First-principles data

N_O at the 180° domain wall on (100) in polar orthorhombic Hf0.5Zr0.5O2 (space group Pca2_1), tetragonal distortion in phase across the boundary, polar layers not offset, cation planes alternating along the c axis, net charge -1, defect at nonpolar parent coordinates (0.25, 0.25, 0.25), O site of coordination number 4, 51 Å² of boundary per defect, boundary motion with O confined to its cation tetrahedron; HSE06 on r2SCAN+rVV10 geometries (remark: not checked against measurements; the fixed cell favours places midway through a step; depends on the cell's width; uncorrected for its images' field, which can attract the wall); barrier for the wall to step through the defect (easier direction) 0.328 eV; barrier for the wall to step through the defect (harder direction) 0.339 eV; highest overall climb for the wall to pass the defect (easier direction) 0.399 eV; highest overall climb for the wall to pass the defect (harder direction) 0.414 eV
H-covered Si0.5Ge0.5(001)-2×1, strained to the lattice of Si (−2.0%), reaction SiH4(g) + H* → SiH3* + H2(g) (exchange with a surface group; the molecule's Si atom gives one of its own H atoms to the leaving group, and takes the surface's) at a surface Si atom, 2.36 nm² cell; r2SCAN+rVV10 (remark: one random arrangement of the alloy); zero-point correction to the activation barrier (from the adsorbed state) -0.12 eV; zero-point correction to the transition-state energy (relative to the separated reactants) -0.09 eV; zero-point correction to the adsorption energy before reaction 0.04 eV; zero-point correction to the reaction energy (from the separated reactants to the separated products) -0.10 eV